Relaxed structures from a DFT study of interstitial Co in Ge4Se3S (P-1)

They can include metastable forms and reference structures, such as a clean host or a free molecule. Learned potentials proposed many of the starting structures, and made any amorphous part.

A periodic cell (CoGe32S8Se24, charge +2, atomic moments summing to 1 μB), relaxed in r2SCAN+rVV10:
65
Lattice="-11.7588 0.0165 -0.0215 3.5389 -2.9523 -10.8487 -3.7098 -11.5476 0.0072" pbc="T T T"
Co -0.91 -2.911 -10.64
Ge -11.833 -13.333 -9.653
Ge -1.109 -7.607 -9.637
Ge -9.376 -10.511 -9.479
Ge -6.945 -7.653 -9.547
Ge -3.42 -10.587 -9.401
Ge -4.435 -4.821 -9.426
Ge -6.003 -13.317 -9.253
Ge 1.485 -4.824 -9.34
Se -8.374 -13.803 -9.23
Se -2.569 -13.842 -9.163
Se -5.989 -10.893 -9.207
Se -0.151 -10.841 -9.216
Se -9.456 -7.987 -9.237
Se -3.59 -8.049 -9.231
Se -6.948 -5.122 -9.241
Se -1.059 -5.002 -9.196
S -8.926 -10.883 -7.087
Se -0.654 -7.895 -7.105
S -4.025 -5.166 -7.057
Se -7.633 -2.183 -7.117
S -3.027 -10.878 -7.028
Se -6.533 -7.979 -7.023
S -9.854 -5.133 -7.019
Se -1.739 -2.19 -6.858
Ge -8.883 -13.276 -6.734
Ge -6.552 -10.493 -6.713
Ge -0.629 -10.435 -6.713
Ge -9.877 -7.556 -6.722
Ge -3.993 -7.596 -6.714
Ge -1.671 -4.784 -6.658
Ge -7.477 -4.717 -6.747
Ge -2.904 -13.272 -6.605
Ge -2.945 -1.293 -4.442
Ge -10.265 -9.664 -4.093
Ge -4.397 -9.716 -4.124
Ge -7.926 -6.901 -4.066
Ge -2.083 -6.878 -4.102
Ge -11.302 -3.88 -4.108
Ge -5.409 -3.949 -4.139
Ge -8.959 -1.096 -4.094
Se -11.311 -6.424 -3.863
Se -4.209 -12.251 -3.84
Se -10.113 -12.209 -3.805
S -2.032 -9.304 -3.799
Se -5.412 -6.477 -3.789
S -3.004 -3.654 -3.829
S -8.908 -3.507 -3.781
S -7.885 -9.336 -3.672
Se -3.286 -0.849 -1.705
Se -10.832 -9.257 -1.641
Se -4.937 -9.333 -1.567
Se -2.482 -6.464 -1.602
Se -8.376 -6.404 -1.611
Se -11.813 -3.543 -1.619
Se -5.944 -3.519 -1.61
Se -9.352 -0.619 -1.631
Ge -13.321 -9.62 -1.454
Ge -7.344 -9.889 -1.429
Ge -10.901 -6.733 -1.369
Ge -8.499 -3.858 -1.41
Ge -2.581 -3.899 -1.411
Ge -5.875 -1.054 -1.416
Ge -4.991 -6.781 -1.284
Ge -0.109 -1.039 -1.293

A periodic cell (CoGe32S8Se24, charge +1, atomic moments summing to 1.9 μB), relaxed in r2SCAN+rVV10 with forces of up to 0.19 eV/Å left:
65
Lattice="-11.7588 0.0165 -0.0215 3.5389 -2.9523 -10.8487 -3.7098 -11.5476 0.0072" pbc="T T T"
Co 0.07 -8.804 -10.711
Ge -11.763 -13.451 -9.607
Ge -5.884 -13.454 -9.551
Ge -7.009 -7.657 -9.613
Ge -3.42 -10.592 -9.456
Ge -4.556 -4.803 -9.473
Ge 1.341 -4.845 -9.457
Ge -9.228 -10.654 -9.407
Se -2.501 -13.855 -9.254
Se -8.384 -13.82 -9.253
Se -9.524 -8.113 -9.262
Ge -1.251 -7.577 -9.338
Se -7.089 -5.134 -9.267
Se -5.932 -10.923 -9.249
Se -0.007 -10.887 -9.223
Se -3.66 -8.038 -9.224
Se -1.212 -5.12 -9.208
S -8.822 -10.96 -7.052
S -2.979 -10.96 -7.093
Se -6.599 -7.996 -7.084
S -9.977 -5.162 -7.108
S -4.141 -5.138 -7.079
Se -7.629 -2.203 -7.104
Se -1.75 -2.216 -7.043
Se -0.696 -8.01 -6.927
Ge -7.587 -4.747 -6.77
Ge -12.372 -10.551 -6.73
Ge -6.448 -10.539 -6.747
Ge -9.916 -7.563 -6.735
Ge -4.106 -7.542 -6.718
Ge -1.756 -4.741 -6.702
Ge -5.1 -1.831 -6.747
Ge 0.783 -1.834 -6.747
Ge -1.965 -7.044 -4.363
Ge -4.374 -9.764 -4.187
Ge -10.254 -9.731 -4.165
Ge -7.905 -6.951 -4.155
Ge 0.444 -3.989 -4.18
Ge -5.47 -3.942 -4.159
Ge -9.019 -1.168 -4.183
Ge -3.137 -1.175 -4.153
Se -10.22 -12.267 -3.888
Se -4.338 -12.291 -3.856
S -1.979 -9.437 -3.883
Se -11.201 -6.51 -3.926
Se -5.345 -6.494 -3.876
S -8.944 -3.583 -3.858
S -7.863 -9.365 -3.826
S -3.08 -3.605 -3.816
Se -2.218 -6.608 -1.787
Se -10.794 -9.35 -1.677
Se -4.909 -9.369 -1.666
Se -8.288 -6.469 -1.676
Se -11.857 -3.577 -1.685
Se -6.002 -3.574 -1.674
Se -9.455 -0.69 -1.689
Se -3.582 -0.71 -1.661
Ge -13.317 -9.688 -1.505
Ge -2.564 -4.066 -1.508
Ge -8.499 -3.934 -1.485
Ge -7.452 -9.72 -1.45
Ge -4.906 -6.888 -1.45
Ge -10.837 -6.824 -1.398
Ge -6.1 -1.055 -1.395
Ge -0.187 -1.064 -1.365

A periodic cell (CoGe32S8Se24, charge +1, atomic moments summing to 1.9 μB), relaxed in r2SCAN+rVV10:
65
Lattice="-11.7588 0.0165 -0.0215 3.5389 -2.9523 -10.8487 -3.7098 -11.5476 0.0072" pbc="T T T"
Co -3.316 -5.838 -10.633
Ge -11.773 -13.419 -9.553
Ge -5.875 -13.464 -9.537
Ge -3.439 -10.568 -9.498
Ge -6.907 -7.679 -9.539
Ge -0.989 -7.715 -9.471
Ge 1.309 -4.773 -9.487
Ge -9.306 -10.575 -9.442
Se -8.413 -13.777 -9.2
Se -2.521 -13.796 -9.229
Se -5.955 -10.93 -9.242
Se -0.067 -10.915 -9.205
Se -9.396 -8.038 -9.239
Se -3.5 -7.984 -9.198
Se -1.225 -5.191 -9.188
Se -7.099 -5.129 -9.206
Ge -4.682 -4.684 -9.231
S -8.858 -10.909 -7.056
S -2.987 -10.897 -7.108
S -9.996 -5.137 -7.11
Se -6.51 -8.012 -7.033
Se -0.603 -8.015 -6.979
Se -7.656 -2.207 -7.034
Se -1.762 -2.209 -7.037
S -4.111 -5.108 -6.939
Ge -8.848 -13.303 -6.698
Ge -2.94 -13.308 -6.72
Ge -6.455 -10.563 -6.735
Ge -12.355 -10.543 -6.734
Ge -4.022 -7.558 -6.667
Ge -9.857 -7.546 -6.741
Ge -7.641 -4.738 -6.72
Ge -1.7 -4.732 -6.663
Ge -5.3 -4.072 -4.393
Ge -7.892 -6.953 -4.163
Ge -3.094 -1.173 -4.171
Ge -10.242 -9.73 -4.121
Ge -4.372 -9.715 -4.129
Ge -2.02 -6.914 -4.112
Ge -11.285 -3.938 -4.114
Ge -8.999 -1.14 -4.112
Se -4.306 -12.265 -3.856
Se -5.35 -6.588 -3.894
S -2.953 -3.593 -3.874
Se -10.191 -12.29 -3.832
S -7.858 -9.355 -3.795
S -1.982 -9.329 -3.803
Se -11.251 -6.486 -3.844
S -8.881 -3.555 -3.777
Se -5.736 -3.751 -1.816
Se -10.774 -9.357 -1.643
Se -4.888 -9.382 -1.639
Se -8.322 -6.45 -1.637
Se -2.46 -6.434 -1.622
Se -11.787 -3.559 -1.65
Se -3.564 -0.698 -1.641
Se -9.476 -0.62 -1.646
Ge -13.311 -9.645 -1.452
Ge -8.328 -3.96 -1.481
Ge -2.58 -3.905 -1.46
Ge -7.404 -9.697 -1.418
Ge -4.959 -6.823 -1.36
Ge -6.002 -1.182 -1.406
Ge -0.192 -1.045 -1.357
Ge -10.843 -6.823 -1.34

A periodic cell (CoGe32S8Se24, atomic moments summing to 1.1 μB), relaxed in r2SCAN+rVV10 with forces of up to 0.20 eV/Å left:
65
Lattice="-11.7588 0.0165 -0.0215 3.5389 -2.9523 -10.8487 -3.7098 -11.5476 0.0072" pbc="T T T"
Ge -6.967 -7.636 -9.559
Ge -5.853 -13.453 -9.496
Ge -11.705 -13.446 -9.452
Ge -1.14 -7.634 -9.497
Ge -9.277 -10.558 -9.381
Ge -3.377 -10.525 -9.391
Ge -4.521 -4.758 -9.377
Ge 1.34 -4.795 -9.402
Se -5.896 -10.907 -9.256
Se -9.473 -8.009 -9.289
Se -7.04 -5.129 -9.214
Se -8.356 -13.76 -9.139
Se -2.46 -13.822 -9.136
Se -0.02 -10.925 -9.143
Se -3.602 -8.014 -9.081
Se -1.178 -5.124 -9.146
S -2.918 -10.921 -7.009
S -8.765 -10.778 -6.975
Se -6.575 -8.026 -7.001
Se -0.636 -8.004 -6.977
S -9.935 -5.181 -7.027
S -4.103 -5.076 -6.981
Se -7.617 -2.199 -6.95
Se -1.735 -2.197 -6.993
Ge -9.949 -7.547 -6.864
Ge -6.344 -10.549 -6.758
Ge -12.307 -10.537 -6.675
Ge -7.547 -4.775 -6.669
Ge -8.817 -13.27 -6.58
Ge -2.929 -13.329 -6.64
Ge -1.71 -4.723 -6.639
Ge -4.071 -7.464 -6.489
Co -8.53 -8.691 -5.448
Ge -8.042 -6.652 -4.386
Ge -6.91 -12.575 -4.06
Ge -10.181 -9.791 -4.097
Ge -2.065 -6.914 -4.063
Ge -5.393 -3.98 -4.141
Ge 0.365 -3.907 -4.088
Ge -9.063 -1.111 -4.096
Ge -4.426 -9.671 -4.046
S -7.475 -9.831 -3.86
Se -5.448 -6.508 -3.878
Se -10.232 -12.277 -3.815
Se -4.369 -12.204 -3.805
Se -11.326 -6.422 -3.826
S -3.052 -3.601 -3.773
S -9.003 -3.504 -3.779
S -1.951 -9.321 -3.749
Se -8.355 -6.473 -1.788
Se -10.679 -9.348 -1.684
Se -2.5 -6.453 -1.588
Se -6.001 -3.602 -1.647
Se -11.895 -3.527 -1.627
Se -9.463 -0.628 -1.609
Ge -7.39 -9.685 -1.486
Se -4.829 -9.345 -1.542
Se -3.56 -0.732 -1.53
Ge -13.247 -9.641 -1.434
Ge -10.805 -6.816 -1.357
Ge -8.51 -3.947 -1.436
Ge -2.675 -3.898 -1.434
Ge -4.996 -6.818 -1.345
Ge -6.065 -1.083 -1.288
Ge -0.219 -1.015 -1.309

A periodic cell (CoGe32S8Se24, atomic moments summing to 1.1 μB), relaxed in r2SCAN+rVV10 with forces of up to 0.15 eV/Å left:
65
Lattice="-11.7588 0.0165 -0.0215 3.5389 -2.9523 -10.8487 -3.7098 -11.5476 0.0072" pbc="T T T"
Ge -5.914 -13.404 -9.643
Ge -11.766 -13.452 -9.517
Ge -6.881 -7.674 -9.508
Ge -1.031 -7.601 -9.49
Ge -9.266 -10.608 -9.427
Ge -3.407 -10.535 -9.436
Ge -4.472 -4.823 -9.372
Ge 1.34 -4.802 -9.387
Se -8.398 -13.823 -9.281
Se -5.944 -10.84 -9.287
Se -2.522 -13.815 -9.182
Se -0.04 -10.942 -9.22
Se -9.392 -8.072 -9.226
Se -3.522 -7.996 -9.21
Se -7 -5.137 -9.226
Se -1.141 -5.09 -9.067
Se -5.59 -13.387 -7.093
S -8.812 -10.97 -7.058
S -2.95 -10.872 -7.055
S -9.87 -5.198 -7.063
Se -0.589 -8.053 -7.004
Se -6.52 -7.963 -7.02
S -4.031 -5.132 -6.983
Se -7.615 -2.247 -7.037
Ge -8.77 -13.375 -6.773
Ge -12.31 -10.56 -6.758
Ge -3.03 -13.271 -6.738
Ge -6.411 -10.592 -6.744
Ge -9.826 -7.606 -6.744
Ge -4.025 -7.536 -6.705
Ge -7.502 -4.79 -6.743
Ge -1.564 -5.043 -6.465
Co -1.146 -3.109 -5.299
Ge -5.339 -4.048 -4.33
Ge -10.232 -9.754 -4.166
Ge -7.858 -6.975 -4.191
Ge -9.04 -1.13 -4.174
Ge -4.361 -9.736 -4.145
Ge -2.015 -6.931 -4.14
Ge -3.151 -1.129 -4.141
Ge -11.303 -4.043 -3.983
Se -10.225 -12.283 -3.861
Se -5.329 -6.561 -3.856
Se -4.342 -12.333 -3.819
S -7.847 -9.376 -3.804
S -1.978 -9.356 -3.806
Se -11.236 -6.523 -3.832
S -8.992 -3.564 -3.834
S -2.929 -3.526 -3.834
Se -5.903 -3.621 -1.778
Se -10.766 -9.363 -1.667
Se -8.305 -6.461 -1.681
Se -9.458 -0.662 -1.667
Se -4.881 -9.378 -1.631
Se -2.453 -6.45 -1.613
Se -11.797 -3.59 -1.551
Se -3.585 -0.688 -1.632
Ge -8.406 -3.941 -1.453
Ge -13.298 -9.675 -1.447
Ge -7.409 -9.696 -1.424
Ge -2.559 -3.925 -1.387
Ge -6.069 -1.12 -1.367
Ge -10.796 -6.844 -1.308
Ge -4.953 -6.834 -1.321
Ge -0.174 -1.059 -1.296

A periodic cell (CoGe72S18Se54, charge +1, atomic moments summing to 1.9 μB), relaxed in r2SCAN+rVV10:
145
Lattice="7.2487 8.5952 -10.8559 7.1351 8.7137 10.8612 10.3895 -8.62 10.8881" pbc="T T T"
S 5.514 6.417 -7.032
Se 7.87 9.292 -6.984
Ge 7.914 6.75 -6.729
Ge 7.561 4.613 -4.109
Ge 13.434 4.613 -4.106
Ge 10.046 7.581 -4.112
Se 10.085 5.026 -3.836
S 12.428 7.966 -3.783
Se 9.024 10.791 -3.786
Se 10.587 2.141 -1.642
Se 4.688 2.196 -1.64
Se 7.124 5.044 -1.608
Se 12.987 5.071 -1.609
Se 9.538 7.911 -1.61
Se 11.945 10.849 -1.608
Ge 8.068 1.789 -1.431
Ge 13.924 1.834 -1.416
Ge 2.163 1.862 -1.425
Ge 7.02 7.569 -1.352
Ge 12.862 7.618 -1.414
Ge 11.747 13.388 -1.419
Ge 4.606 4.723 -1.342
Ge 10.476 4.683 -1.339
Ge 9.463 10.446 -1.273
Ge 14.248 4.01 1.278
Ge 17.834 1.018 1.421
Ge 6.059 1.059 1.366
Ge 11.927 1.058 1.358
Ge 8.457 3.911 1.442
Ge 10.843 6.83 1.372
Ge 16.712 6.833 1.351
Ge 15.639 12.591 1.369
Ge 13.283 9.711 1.454
Se 3.559 0.674 1.632
Se 9.438 0.66 1.649
Se 11.754 3.599 1.603
Se 8.333 6.453 1.644
Se 14.184 6.538 1.575
Se 13.127 12.258 1.65
Se 15.318 0.701 1.688
Se 5.928 3.594 1.665
Se 17.695 3.557 1.687
Se 10.758 9.366 1.671
Se 16.653 9.351 1.674
Se 15.567 15.122 1.652
S 14.609 3.738 3.705
S 4.138 -2.221 3.818
S 10.031 -2.224 3.835
S 3.022 3.546 3.818
S 8.909 3.555 3.805
S 7.847 9.326 3.839
S 13.714 9.336 3.814
Se 6.469 0.713 3.867
Se 12.351 0.726 3.88
Se 5.37 6.486 3.874
Se 11.256 6.484 3.868
Se 17.124 6.481 3.872
Se 16.054 12.25 3.874
Se 10.179 12.269 3.876
Ge 3.13 1.113 4.117
Ge 8.98 1.138 4.138
Ge 14.808 1.226 4.087
Ge 11.306 3.936 4.111
Ge 17.083 3.979 4.081
Ge 7.902 6.894 4.142
Ge 13.783 6.885 4.089
Ge 12.701 12.694 4.143
Ge 12.408 -1.852 4.163
Ge 6.521 -1.841 4.156
Ge 5.41 3.932 4.152
Ge 10.23 9.713 4.163
Ge 16.086 9.704 4.16
Ge 18.58 12.66 4.15
Co 15.575 2.926 5.699
Ge 8.665 -1.015 6.73
Ge 5.125 1.795 6.748
Ge 10.98 1.778 6.717
Ge 7.566 4.772 6.74
Ge 15.79 7.499 6.698
Ge 12.364 10.544 6.74
Ge 18.246 10.51 6.733
Ge 12.058 -3.971 6.778
Ge 14.555 -0.99 6.773
Ge 19.306 4.741 6.778
Ge 13.326 4.821 6.835
Ge 9.882 7.587 6.761
Ge 21.637 7.563 6.782
Se 8.71 -3.566 7.026
Se 14.588 -3.534 7.045
Ge 16.975 1.715 7.032
Se 7.645 2.217 7.023
Se 18.298 7.945 7.029
Se 12.405 7.996 7.03
S 11.056 -0.633 7.074
Se 13.532 2.29 7.084
S 15.742 4.995 7.077
S 21.677 5.128 7.099
S 9.943 5.159 7.086
S 14.75 10.9 7.071
S 20.627 10.9 7.083
S 16.96 -0.646 7.151
Se 9.202 -6.436 9.248
Se 8.145 -0.666 9.217
Se 14.006 -0.659 9.249
Se 10.571 2.248 9.217
Se 7.014 5.124 9.22
Se 9.444 8.034 9.245
Se 15.338 7.958 9.199
Se 11.616 -3.521 9.267
Se 18.771 5.093 9.254
Se 12.869 5.15 9.309
Se 21.197 8.008 9.274
Ge 11.47 -0.979 9.45
Se 16.464 2.192 9.432
Ge 9.106 -3.899 9.519
Ge 8.066 1.868 9.521
Ge 16.262 4.739 9.482
Ge 10.35 4.784 9.458
Ge 18.684 7.638 9.536
Ge 6.934 7.662 9.512
Ge 12.823 7.687 9.534
Ge 13.941 1.856 9.603
Ge 12.99 -4.704 12.345
Ge 15.366 -1.794 12.267
Ge 11.933 1.071 12.334
Ge 14.283 3.986 12.262
Ge 20.161 3.982 12.267
Ge 10.846 6.848 12.309
Ge 16.723 6.835 12.329
Ge 17.807 1.062 12.366
Ge 22.597 6.849 12.36
Se 12.849 -2.165 12.521
Se 11.776 3.607 12.52
Se 17.658 3.607 12.548
Se 14.196 6.524 12.537
Se 20.071 6.526 12.545
Se 15.275 0.739 12.572
S 12.361 0.702 14.699
Se 14.695 3.647 14.755
Ge 12.429 -1.719 15.007
Ge 17.222 4.057 15.034
Ge 14.745 1.095 15.052
Ge 16.869 1.93 17.622
Se 16.914 -0.626 17.907
S 19.253 2.315 17.959

A periodic cell (CoGe72S18Se54, charge +3), relaxed in r2SCAN+rVV10:
145
Lattice="7.2487 8.5952 -10.8559 7.1351 8.7137 10.8612 10.3895 -8.62 10.8881" pbc="T T T"
S 5.63 6.632 -6.964
Se 7.752 9.202 -7
Ge 8.075 6.669 -6.804
Ge 10.365 9.8 -6.591
Ge 7.626 4.605 -4.037
Ge 10.072 7.551 -4.041
Se 10.138 5.01 -3.81
S 12.474 7.952 -3.751
S 6.869 7.705 -3.735
Se 4.691 2.209 -1.665
Se 10.619 2.135 -1.598
Se 13.055 5.051 -1.593
Se 11.885 10.865 -1.639
Ge 2.168 1.876 -1.453
Se 7.206 4.911 -1.503
Se 9.676 7.904 -1.507
Ge 8.099 1.783 -1.373
Ge 13.94 1.84 -1.442
Ge 12.928 7.597 -1.38
Ge 11.739 13.407 -1.448
Ge 4.679 4.708 -1.293
Ge 10.548 4.669 -1.309
Ge 9.417 10.425 -1.295
Ge 7.333 7.314 -0.621
Ge 11.905 1.089 1.325
Ge 17.792 1.05 1.329
Ge 5.981 1.071 1.391
Ge 8.486 3.83 1.443
Ge 14.34 3.944 1.415
Ge 16.752 6.797 1.388
Ge 10.964 6.871 1.354
Ge 15.649 12.552 1.39
Ge 13.284 9.791 1.498
Se 15.276 0.722 1.552
Se 8.421 6.426 1.643
Se 15.623 15.088 1.584
Se 3.476 0.702 1.74
Se 9.425 0.686 1.692
Se 5.944 3.602 1.679
Se 11.822 3.615 1.662
Se 17.752 3.558 1.675
Se 14.236 6.468 1.689
Se 16.657 9.321 1.677
Se 10.771 9.401 1.677
Se 13.126 12.333 1.777
S 4.163 -2.226 3.837
S 10.085 -2.222 3.838
S 14.813 3.498 3.83
S 3.055 3.588 3.846
S 8.906 3.588 3.82
S 7.842 9.355 3.834
Se 6.436 0.727 3.892
Se 12.373 0.726 3.869
Ge 14.788 1.168 3.928
Se 17.159 6.425 3.891
Se 5.38 6.521 3.883
Se 11.243 6.52 3.869
S 13.733 9.358 3.856
Se 16.083 12.237 3.892
Ge 12.458 -1.863 4.148
Ge 6.542 -1.832 4.17
Ge 8.952 1.165 4.192
Ge 17.231 3.889 4.154
Ge 5.456 3.962 4.178
Ge 11.293 3.969 4.161
Ge 13.769 6.939 4.19
Ge 7.869 6.968 4.216
Ge 10.244 9.719 4.17
Ge 16.134 9.688 4.169
Ge 12.642 12.737 4.304
Co 16.199 -0.049 5.261
Ge 8.697 -1.013 6.744
Ge 5.142 1.759 6.735
Ge 12.447 10.522 6.721
Ge 6.227 -3.976 6.753
Ge 12.023 -3.948 6.768
Ge 10.936 1.836 6.774
Ge 7.572 4.771 6.758
Ge 13.408 4.809 6.766
Ge 19.291 4.794 6.765
Ge 9.909 7.589 6.765
Ge 15.795 7.555 6.759
Ge 18.271 10.51 6.755
Ge 14.904 -1.102 6.909
Ge 17.019 1.427 6.9
Se 8.761 -3.568 7.026
Se 14.633 -3.518 7.022
Se 7.638 2.214 7.028
Se 19.348 2.152 7.017
Se 13.436 2.272 7.007
S 15.826 5.115 7.049
Se 12.441 7.994 7.031
Se 18.327 7.95 7.029
S 11.088 -0.603 7.053
S 21.679 5.13 7.076
S 9.961 5.16 7.079
S 14.809 10.871 7.114
S 20.658 10.902 7.061
Se 14.07 -0.611 9.149
Se 16.386 2.174 9.136
Se 9.227 -6.433 9.241
Se 8.213 -0.667 9.243
Se 7.025 5.118 9.232
Se 18.795 5.082 9.248
Se 9.475 8.044 9.244
Se 11.666 -3.525 9.256
Se 10.542 2.261 9.267
Se 12.91 5.131 9.254
Se 15.382 7.943 9.26
Se 21.237 8 9.255
Ge 11.503 -0.986 9.39
Ge 10.381 4.806 9.45
Ge 16.272 4.769 9.381
Ge 9.141 -3.896 9.531
Ge 8.044 1.861 9.547
Ge 13.864 1.919 9.462
Ge 18.723 7.633 9.533
Ge 6.959 7.657 9.491
Ge 12.86 7.657 9.55
Ge 14.29 4.003 12.242
Ge 20.215 3.98 12.249
Ge 13.041 -4.721 12.341
Ge 15.377 -1.771 12.288
Ge 11.928 1.086 12.324
Ge 10.893 6.876 12.329
Ge 16.74 6.86 12.334
Ge 17.805 1.084 12.368
Ge 22.625 6.897 12.352
Se 12.881 -2.16 12.497
Se 15.282 0.759 12.514
Se 11.775 3.636 12.519
Se 17.685 3.614 12.498
Se 14.221 6.537 12.54
Se 20.116 6.523 12.53
S 12.364 0.713 14.691
Se 14.705 3.667 14.741
Se 20.556 3.668 14.776
Ge 12.441 -1.706 15.004
Ge 14.748 1.112 15.016
Ge 11.363 4.056 15.012
Ge 17.233 4.056 15.004
Ge 14.399 -1.026 17.617
Ge 16.875 1.936 17.61
Se 16.943 -0.626 17.88
S 19.267 2.347 17.935

A periodic cell (CoGe72S18Se54, charge +1, atomic moments summing to 1.8 μB), relaxed in r2SCAN+rVV10:
145
Lattice="7.2487 8.5952 -10.8559 7.1351 8.7137 10.8612 10.3895 -8.62 10.8881" pbc="T T T"
S 5.518 6.412 -7.03
Se 7.867 9.29 -6.983
Ge 7.92 6.75 -6.727
Ge 7.566 4.61 -4.112
Ge 10.043 7.579 -4.107
Se 10.092 5.023 -3.841
S 12.43 7.961 -3.788
Se 9.031 10.789 -3.789
Se 10.58 2.139 -1.636
Se 4.687 2.195 -1.633
Se 7.126 5.042 -1.611
Se 12.988 5.068 -1.613
Se 9.536 7.911 -1.6
Se 11.947 10.844 -1.609
Ge 8.064 1.79 -1.431
Ge 13.918 1.832 -1.417
Ge 2.161 1.859 -1.426
Ge 12.862 7.62 -1.415
Ge 11.751 13.387 -1.419
Ge 4.607 4.722 -1.338
Ge 10.473 4.68 -1.338
Ge 7.019 7.568 -1.348
Ge 9.464 10.443 -1.27
Ge 14.243 4.017 1.272
Ge 17.84 1.019 1.418
Ge 6.06 1.057 1.361
Ge 11.927 1.061 1.357
Ge 8.456 3.913 1.442
Ge 10.841 6.831 1.367
Ge 16.711 6.834 1.35
Ge 15.639 12.591 1.367
Ge 13.28 9.718 1.452
Se 3.556 0.679 1.632
Se 9.435 0.665 1.649
Se 11.751 3.602 1.594
Se 8.331 6.458 1.647
Se 14.178 6.546 1.579
Se 15.564 15.122 1.647
Se 15.319 0.71 1.686
Se 5.926 3.589 1.658
Se 17.696 3.558 1.683
Se 10.758 9.365 1.66
Se 16.651 9.351 1.671
Se 13.124 12.268 1.653
S 14.611 3.728 3.7
S 4.139 -2.221 3.82
S 10.033 -2.222 3.838
S 3.023 3.543 3.822
S 8.911 3.555 3.807
S 7.846 9.326 3.844
S 13.712 9.334 3.813
Se 6.464 0.716 3.87
Se 12.347 0.73 3.888
Se 5.368 6.488 3.877
Se 11.252 6.487 3.867
Se 17.123 6.478 3.878
Se 16.051 12.248 3.875
Se 10.175 12.274 3.88
Ge 3.13 1.111 4.119
Ge 8.979 1.138 4.139
Ge 14.809 1.23 4.09
Ge 5.413 3.934 4.148
Ge 11.312 3.937 4.109
Ge 17.084 3.977 4.078
Ge 7.899 6.895 4.145
Ge 13.78 6.886 4.097
Ge 12.701 12.691 4.149
Ge 12.414 -1.852 4.161
Ge 6.524 -1.839 4.155
Ge 10.232 9.715 4.156
Ge 16.087 9.704 4.161
Ge 18.577 12.661 4.155
Co 15.578 2.935 5.704
Ge 6.186 -3.986 6.744
Ge 8.661 -1.016 6.733
Ge 5.127 1.791 6.746
Ge 10.979 1.778 6.712
Ge 7.56 4.773 6.74
Ge 15.791 7.502 6.691
Ge 12.361 10.549 6.741
Ge 18.247 10.509 6.738
Ge 12.059 -3.97 6.773
Ge 14.55 -0.987 6.777
Ge 19.3 4.741 6.78
Ge 13.32 4.826 6.835
Ge 9.882 7.587 6.754
Ge 21.638 7.558 6.779
Se 8.713 -3.57 7.023
Se 14.594 -3.531 7.043
Ge 16.98 1.715 7.027
Se 7.648 2.217 7.022
Se 18.301 7.943 7.025
Se 12.406 8.002 7.032
S 11.054 -0.632 7.069
Se 13.535 2.291 7.084
S 15.741 4.997 7.078
S 21.674 5.123 7.098
S 9.939 5.159 7.083
S 14.752 10.897 7.066
S 20.633 10.897 7.076
S 16.959 -0.645 7.151
Se 8.147 -0.664 9.225
Se 10.573 2.24 9.216
Se 7.021 5.124 9.229
Se 9.449 8.025 9.243
Se 15.346 7.954 9.194
Se 9.197 -6.435 9.253
Se 11.62 -3.525 9.267
Se 14.006 -0.658 9.259
Se 12.87 5.148 9.315
Se 18.774 5.09 9.263
Se 21.199 8.002 9.272
Ge 11.47 -0.979 9.447
Se 16.466 2.18 9.428
Ge 9.108 -3.899 9.521
Ge 8.065 1.866 9.525
Ge 16.265 4.733 9.483
Ge 10.352 4.78 9.455
Ge 18.684 7.634 9.538
Ge 6.934 7.661 9.515
Ge 12.827 7.684 9.535
Ge 13.936 1.854 9.61
Ge 12.995 -4.701 12.347
Ge 15.365 -1.794 12.265
Ge 11.931 1.072 12.336
Ge 14.286 3.986 12.26
Ge 20.163 3.982 12.267
Ge 10.844 6.849 12.311
Ge 16.721 6.837 12.33
Ge 17.81 1.064 12.368
Ge 22.593 6.854 12.362
Se 12.846 -2.159 12.523
Se 11.775 3.614 12.525
Se 14.195 6.521 12.532
Se 20.068 6.524 12.537
Se 15.278 0.739 12.563
Se 17.656 3.613 12.553
S 12.358 0.703 14.704
Se 14.688 3.648 14.758
Ge 12.43 -1.717 15.011
Ge 14.747 1.095 15.047
Ge 17.219 4.06 15.037
Ge 16.871 1.928 17.625
Se 16.917 -0.628 17.903
S 19.257 2.318 17.955
